Simulation summary

- Ru3AlSc2 (P-3m1): DFT (PBEsol) (remark: doubtful: it includes the strain energy of another functional's geometry) enthalpy of mixing ΔH_mix from the Pm-3m end members ScRu and AlRu 10.70 meV atom⁻¹